Computed values

Crystal	System	Functional	Remark	Common logarithm of the transition-state theory (TST) rate per bond per second in 1 molar etchant at 80 °C
oxidation of the Si–Si bond in the silicon cluster model SiH2(OH)-Si(OH)3 by HO2⁻ in aqueous solution	microsolvated by 3 additional H2O, c(etchant) = 1 mol/L, oxidation in multiple steps	ωB97M-V/C-PCM//B3LYP-D4	this method missed its lab check; the change with temperature is unreliable	7.9